Calculated properties

VCu3Ru5 [Imm2]
functional: DFT-PBEsol
remark: doubtful: the cell and its end members may not have kept one structure
enthalpy of mixing ΔH_mix from the I4/mmm end members VRu₈ and VCu₈: 16.43 meV per atom

VCu₄Ru₄ [I4/mmm, #139]
functional: DFT-r2SCAN
remark: doubtful: the cell and its end members may not have kept one structure
enthalpy of mixing ΔH_mix from the I4/mmm end members VRu₈ and VCu₈: 74.81 meV per atom